Calculated properties

Task: estimate the r2SCAN+rVV10 result for the polar Pca2₁ phase of ZrO2 with 6.25 cat.% Sc and 6.25 cat.% V (fully relaxed, one Zr28Sc2V2O64 SQS, uniform shift-across (SA) switching path through Pbcm, O passing through the cation planes).
Answer: transition-state cell volume normalised by the number of cation sites 32.63 Å3 and calculated electronic band gap (at the transition state) 2.16 eV

Task: estimate the r2SCAN+rVV10 result for wurtzite AlN with 8.33% Y on the cation sublattice ((0001) film, +2% biaxial strain, one Al44Y4N48 SQS, lowest-barrier unconstrained switching path found, 48 f.u.).
Answer: transition-state cell volume normalised by the number of cation sites 22.59 Å3, c/a at the transition state 1.549 and calculated electronic band gap (at the transition state) 3.76 eV

Q: What does r2SCAN+rVV10 give for rock salt GaN with Be on 12.5% of the cation sites and Ti on 12.5% of the cation sites (stress-free, one quasi-random Ga36Be6Ti6N48 cell)?
A: The unit-cell volume per cation site is 18.65 Å3.

Q: What does r2SCAN+rVV10 give for h-BN-like bulk ZnO (layers kept flat) with 8.33% of the cations replaced by Na and 4.17% of the O atoms removed for charge compensation (zero stress, one Zn44Na4O46 special quasirandom structure (SQS))?
A: The unit-cell volume per cation site is 22.78 Å3 and the ratio of the c to the a lattice parameter is 1.281.

Q: What does r2SCAN+rVV10 give for polar orthorhombic (Pca21) Hf0.5Zr0.5O2 ((101) film, +3% biaxial strain, one Hf16Zr16O64 SQS, lowest-barrier unconstrained switching path found, 32 f.u.)?
A: The transition-state cell volume normalised by the number of cation sites is 34.25 Å3 and the calculated electronic band gap (at the transition state) is 4.46 eV.

Q: What does r2SCAN+rVV10 give for Pca2₁ HfO2 with 6.25% Mg on cation sites, compensated by vacancies on 3.12% of O sites ((111) epitaxial film, biaxial strain of +2%, alloy modelled by one Hf30Mg2O62 SQS, spatially uniform switching via a tetragonal structure) (remark: the tetragonal structure is distorted)?
A: The transition-state cell volume normalised by the number of cation sites is 33.55 Å3 and the calculated electronic band gap (at the transition state) is 4.64 eV.

Q: What does r2SCAN+rVV10 give for Pca2₁ HfO2 with 12.5% Sc on cation sites, compensated by vacancies on 3.12% of O sites ((111) epitaxial film, biaxial strain of +2%, alloy modelled by one Hf28Sc4O62 SQS, spatially uniform switching via a tetragonal structure) (remark: the tetragonal structure is distorted)?
A: The transition-state cell volume normalised by the number of cation sites is 33.61 Å3 and the calculated electronic band gap (at the transition state) is 4.57 eV.

Task: estimate the r2SCAN+rVV10 result for Zn/Si co-doped zinc-blende Al0.67Sc0.33N (4.17% Zn and 4.17% Si, as fractions of cation sites) (zero stress, one Al28Sc16Si2Zn2N48 special quasirandom structure (SQS)).
Answer: unit-cell volume per cation site 23.22 Å3